Computed values

Calculations on a Se atom (bonded to 3 W at 2.51 to 2.52 Å; 1.6 Å into the monolayer WSe2 from the interface) in a stack of 1L WSe2 covered by amorphous HfO2 with HSE06 on HSE06+D3(BJ) geometries (remark: one small model of the interface) yield an IAO-derived net atomic charge q(Se) in the ground state of -0.15 e.
Calculations on randomly placed Al atoms on Ru sites in RuAl (space group Pm-3m) (11.8 per 100 lattice sites, or 24% of the Ru sites, atoms at rest, averaged over directions) with LDA + Kubo-Greenwood on PBEsol geometries (remark: not checked against measurements) yield a residual (zero-temperature) resistivity of 123 μΩ-cm and a ratio of residual resistivity ρ0 to defect content of 10 μΩ cm per % of sites.